Simulation summary

compound; symmetry; theory; result
monoclinic La3Ga2; C2/c, monoclinic; r2SCAN; "stiffness coefficient c44 26.0 GPa; stiffness coefficient c55 22.4 GPa; stiffness coefficient c66 28.5 GPa; stiffness coefficient c15 -8.3 GPa; stiffness coefficient c25 10.6 GPa; stiffness coefficient c35 2.1 GPa"
hexagonal SrLa2Ag6; P6/mmm, hexagonal; r2SCAN; "5d orbital population per La atom (occupied states) 2.3; barycentre of the filled part of the La 5d band referenced to the Fermi energy -2.03 eV; 4f orbital population per La atom (occupied states) 0.1; barycentre of the filled part of the La 4f band referenced to the Fermi energy -1.87 eV; 4d orbital population per Ag atom (occupied states) 9.8; barycentre of the filled part of the Ag 4d band referenced to the Fermi energy -5.04 eV"